Calculated properties

Compound & Symmetry & Case & Method & Remark & Result \\
\hline
a-InGaZnO$_{4}$ (cooling rate 3 K/ps) & - & In atom (with a share of the trapped electrons; neighbours O at 2.27, 2.31 and 2.37 Å; nearest metal Zn at 3.00 Å; 2.82 Å from the defect) at interstitial H (charge -1; as a hydroxyl; nearest metals Ga at 2.3 Å, Zn at 2.4 Å, Zn at 2.5 Å, Zn at 2.6 Å and In at 2.6 Å) & HSE06 ΔSCF on r2SCAN geometries & not checked against measurements; a learned potential made the glass; it may ionize in a larger cell; metals trap two of the electrons, and in HSE06 such forms are almost never as stable as charge +1; without the cell's charged background, about 0.2 eV higher per unit of positive charge & In 3d BE shift vs. mean In BE of the defect-free film -0.97 eV \\
ordered Mg$_{0.125}$Zn$_{0.875}$Se & F$\bar{4}$3m, no. 216 & Ni on the Mg site (NiMg), atomically ordered alloy & r2SCAN with HSE06 band edges & such peaks were too low in GaN; this method missed its lab check on levels & emission peak energy for radiative hole capture in charge state -1 1.78 eV \\
wurtzite indium nitride & - & La on the In site (LaIn), neutral defects at 1e20 cm⁻³ & r2SCAN + T-matrix and Boltzmann transport & this method missed its lab check & average phonon-defect scattering rate at 0.5 THz due to the mass difference only 0.00091 ns⁻¹; average phonon-defect scattering rate at 1 THz due to the mass difference only 0.016 ns⁻¹; average phonon-defect scattering rate at 1.5 THz due to the mass difference only 0.094 ns⁻¹; average phonon-defect scattering rate at 2 THz due to the mass difference only 0.42 ns⁻¹; average phonon-defect scattering rate at 3 THz due to the mass difference only 3.7 ns⁻¹; average phonon-defect scattering rate at 4 THz due to the mass difference only 3.4 ns⁻¹ \\
hydroxylated m-HfO$_{2}$($\bar{1}$11) with 2.3 terminal and 2.3 bridging OH groups per nm² & - & band of the antisymmetric Hf-O stretch of O bonded to three Hf and Ti (mixed with the Hf-O stretch of O bonded to Hf and Ti; Ti-O stretch of O bonded to three Hf and Ti; one mode per cell) at the reacting site after the step O-H* + TiCl4 → O-TiCl3* + HCl, cell area 1.3 nm² & r2SCAN+rVV10 & the product may have lower forms & bond length averaged over the stretching bonds 2.264 Å; longitudinal Cartesian force constant between the bonded atoms 0.2 eV/Å² \\
clean Ru(0001) surface & - & band of the wag of NH2 bonded to two Ru (2 modes per cell) at the reacting site after the step N2H4 → NH2* + NH2* (N2H4 dissociates at its N-N bond), cell area 1.0 nm² & DFT-PBEsol & such values missed their lab check in r2SCAN+rVV10; the product may have lower forms & harmonic freq. (intensity-weighted avg.) 686 1/cm \\
wurtzite gallium nitride & P6$_{3}$mc, no. 186 & Pt interstitial (Pt$_\text{i}$), charge +3, spin 1/2, about C1 symmetry, nucleus: Ga with 4 N at 1.89 to 1.99 Å and 1 Ga at 2.73 Å, 3.94 Å from the atom with the most spin & DD-PBE0 on HSE06 geometries & this charge is never the stable one; the sign means little, as η is near 1 & C$_{Q}$(⁶⁹Ga) -31.2 MHz \\
bare Rh(111) & - & surface Rh atom (bonded to 9 Rh, and to Al of the adsorbate; level with the adsorbate-free surface's top heavy atom) beside the adsorbed product of the step AlMe3 → AlMe2* + Me*, coverage 1.01 per nm² & r2SCAN on r2SCAN+rVV10 geometries & the product may have lower forms & ground-state Bader charge of Rh -0.50 e; Bader charge on Rh in the core-hole state, including the charge of the hole -0.53 e \\
α-germanium & - & substitutional N paired with substitutional Sn (NGe–SnGe), spin state with total moment 1 μB for defect charge 0 and 0 μB for defect charge -1 & DFT-r2SCAN & - & total mass-weighted distortion ΔQ (0/-1) 7.13 amu^½ Å; largest atomic displacement between the 0 and -1 charge states 0.98 Å \\
shorted BaTiO$_{3}$-based FeCAP (P4mm phase, (001) orientation) with Pt(001) electrodes & - & 17 cation layers with BaO termination, fcc Pt coherently strained to the film in-plane, ideal abrupt interfaces, single domain, full Pb substitution of the outermost cation plane at the top interface, polarization directed toward the bottom interface & TASK on r2SCAN+rVV10 geometries & not checked against measurements & E$_{z}$ in the film (+z along the out-of-plane polarization) 1.0 MV/cm \\
gas-phase adduct of NbCl$_{4}$F with HF preceding protonolysis to NbCl$_{3}$F$_{2}$ and HCl & - & calculated as a singlet & ωB97X-D3(BJ) & - & length of the Nb–Cl bond that is cleaved in the reaction 2.35 Å; Mayer bond index of the Nb-Cl bond that the reaction cleaves 0.99; length of the H–F bond that is cleaved in the reaction 0.94 Å; Mayer bond index of the H-F bond that the reaction cleaves 0.90; d(Nb–F) for the bond formed by the reaction 2.46 Å; Mayer bond index of the Nb-F bond that the reaction creates 0.22 \\
rhodium silicide (RhSi) & Pnma, no. 62 & Na diffusion via vacancies, substitutional on the Si site, paired with a Si vacancy, b < a < c setting & DFT-r2SCAN & this method missed its lab check & Q at fixed vacancy concentration 0.64 eV \\
bilayer of α-In2Se3-type Al2Se3 (fourfold side down) in AbBcA CaAbC stacking & - & stacking order: bottom → top, anions: uppercase & rev-vdW-DF2 with spin-orbit coupling & not checked against measurements; rough, as the gap is nearly or fully closed & E$_{VBM}$(Γ) − E$_{vac}$ (top side) -6.570 eV; contribution of layer 1 from the bottom to the valence band maximum 0.00 %; contribution of layer 2 from the bottom to the valence band maximum 100 %; conduction band minimum at M relative to the top vacuum level -6.517 eV; CBM weight on layer 1 from the bottom 99 %; CBM weight on layer 2 from the bottom 1 % \\
amorphous In-Ga-Zn-O (In:Ga:Zn = 5:1:6) & - & In atom (bonded to 5 O; 3.28 Å from the defect) at interstitial H (charge -1; as H on metal; nearest metals Zn at 1.6 Å, In at 2.0 Å, In at 3.3 Å, In at 3.3 Å and Zn at 3.4 Å) & DFT-r2SCAN & not checked against measurements; a learned potential made the glass; usually not the lowest form at this charge; without the cell's charged background, about 0.2 eV higher per unit of positive charge; with the core hole its sign may differ & In 1s binding energy shift without final-state effects, relative to the In average in the defect-free film -0.24 eV; In 1s BE shift (initial state only, same atom, defective minus pristine) 0.27 eV \\
the aqueous conversion of [Y(C3H2O4)(OH)(H2O)4] (pentagonal bipyramidal, singlet, ligand bound by 2 carboxyl O) to [Y(C3H2O4)(OH)(H2O)6] (dodecahedral, singlet, ligand bound by 1 carboxyl O) & - & balanced by liquid water; ligand, in any protonation state: malonate & PBE0-D3(BJ)/SMD//B3LYP-D4 with no outer waters & not checked against measurements & Gibbs energy change under standard-state conditions at 25 °C 27.0 kJ mol⁻¹ \\
4H-silicon carbide & - & F on the C site paired with vanadium on the Si site, 4H polytype, charge +2, spin 1, on the hexagonal site of C and the quasi-cubic site of Si, about C1 symmetry, nucleus: V with 3 C at 1.99 to 2.03 Å and 1 F at 2.06 Å, part of the defect and with the most spin & DFT-HSE06 & not checked against measurements & ⁵¹V quadrupolar coupling constant -5.97 MHz; η 0.24 \\
amorphous indium zinc oxide with an atomic In:Zn ratio of 1:2 & - & Zn atom (bonded to 4 O; 3.14 Å from the defect) at an O vacancy with one H 2.4 Å away (charge -1; as H on metal; the missing O was bonded to 2 In and 2 Zn; the metals nearest to the vacant site are In at 1.8 Å, Zn at 2.2 Å, In at 2.4 Å, Zn at 2.4 Å and Zn at 3.5 Å) & DFT-r2SCAN & such values missed their lab check; a learned potential made the glass; it may ionize in a larger cell; metals trap two of the electrons, and in HSE06 such forms are almost never as stable as charge +1; the sign means little, as η is near 1 & ⁶⁷Zn C_Q -18.5 MHz; quadrupole asymmetry parameter η 0.98 \\
Si3N4 on Si(001) & - & N vacancy with added H (charge 0; 0.3 Å into the amorphous Si3N4 from the interface; nearest its centre are H at 0.0 Å, Si at 1.5 Å and Si at 2.4 Å) in a stack & PBEsol on HSE06 geometries & atoms' shifts narrowly missed their lab check; one small model of the interface; atoms move off their sites & Si 2p ΔBE due to the defect (initial state, single atom, r = 2.6 Å from the defect centre) 0.08 eV; change in N 1s binding energy on introducing the defect (initial-state model, single atom, lower in value of 2 kinds of site 2.7 Å from the defect centre) 0.03 eV; initial-state contribution to the defect-induced N 1s binding-energy shift ΔE$_{B}$ of an individual atom 2.7 Å from the defect center (algebraically higher of 2 distinct shifts at that distance) 0.16 eV; Si 2p ΔBE due to the defect (initial state, single atom, r = 2.7 Å from the defect centre) 0.17 eV; Si 2p ΔBE due to the defect (initial state, single atom, r = 2.9 Å from the defect centre) 0.13 eV; Si 2p ΔBE due to the defect (initial state, single atom, r = 3.2 Å from the defect centre) -0.28 eV \\
Nb(CH3)3Cl2 adsorbed on Si-terminated NbSi2(10-12) precovered with 7.8 Cl per nm² & - & 1.53 nm² cell & optB88-vdW//rev-vdW-DF2 & the same calculation in rev-vdW-DF2 missed its lab check on clean surfaces; the surface itself rearranges; an adsorbed state may be short-lived; the layer has a lower arrangement that the search missed & E$_{ad}$ (negative = bound) -0.66 eV \\
fivefold site of GaF$_{3}$(01$\bar{1}$2) & - & reaction Ga(tfac)* + 2 F* → Ga vacancy + GaF2(tfac)(g) (tfac = trifluoroacetylacetonate) at a top Ga atom (originally bonded to 5 F), 2.01 nm² surface cell & RPBE//r2SCAN+rVV10 & not checked against measurements & energy change on desorption of the etch product 1.29 eV \\
hexagonal cadmium sulfide & - & Ba on the Cd site (BaCd) & DD-RSH-CAM & - & nearest-neighbour Ba–S distance, charge state +1 2.89 Å; Δr(Ba) from the lattice site, q = +1 0.63 Å; nearest-neighbour Ba–S distance, charge state 0 2.90 Å; Δr(Ba) from the lattice site, q = 0 0.36 Å \\
NO on Al/Cu-terminated θ-CuAl$_{2}$(101) & - & - & RPBE//rev-vdW-DF2 & the same calculation in rev-vdW-DF2 missed its lab check & E$_{ad}$ (negative = bound) -2.15 eV; formation energy E$_{f}$ with respect to gaseous NH$_{3}$, H$_{2}$O and H$_{2}$ 1.94 eV \\
cubic yttrium oxide & Ia$\bar{3}$, no. 206 & F on the O site paired with Zr on the Y site (FO–ZrY), 0 charge state, on the yttrium site with 6 oxygen neighbors between 2.25 and 2.33 Å & DFT-r2SCAN & such values missed their lab check & O 1s initial-state CLS (binding-energy scale, perfect-crystal reference) of one atom at a distance of 3.5 Å from the defect centre 0.11 eV; initial-state O 1s BE shift vs. the perfect crystal (avg. of 2 atoms, 3.7 Å from defect center) 0.14 eV; O 1s initial-state CLS (binding-energy scale, perfect-crystal reference) of one atom at a distance of 4.5 Å from the defect centre 0.07 eV; O 1s initial-state CLS (binding-energy scale, perfect-crystal reference) of one atom at a distance of 4.7 Å from the defect centre 0.03 eV; O 1s initial-state CLS (binding-energy scale, perfect-crystal reference) of one atom at a distance of 4.9 Å from the defect centre 0.20 eV; O 1s initial-state CLS (binding-energy scale, perfect-crystal reference) of one atom at a distance of 5.5 Å from the defect centre -0.21 eV \\
the aqueous cleavage of the Zn-O bond of Zn(OH)(H2O)2-OZn(OH)(H2O)2 (a cluster model of an oxide of In, Ga, Zn or Sn, such as IGZO or ITO) by two HF & - & 3 further explicit waters, etchant at 1 mol/L, its parts already together, a path on which the metal first binds the new group & ωB97M-V/C-PCM//B3LYP-D4 & this method missed its lab check; includes the metal's uptake of water; the metal may hold too few waters; forms with a further bridge, which can be much lower, were left out & free energy of intermediate 3 with respect to the isolated reactants at 25 °C (bond not yet cleaved, metal bearing a new group other than water) -51.8 kJ mol⁻¹; free energy of the product complex with respect to the isolated reactants at 25 °C -78.6 kJ mol⁻¹ \\
Se-doped 4H-SiC (P6₃mc, 1.56% of C sites substituted, 7.6×10²⁰ cm⁻³) & - & periodic dopant array (neutral), hexagonal site, first shell 4 Si, lattice not relaxed for doping (undoped r2SCAN), Cs point group at the site, without SOC & HSE06 on r2SCAN geometries & not checked against measurements; another form is close in energy, and other methods may prefer it; one dopant per cell can't show mixed charge states & free carriers per dopant in the host bands 0.00 \\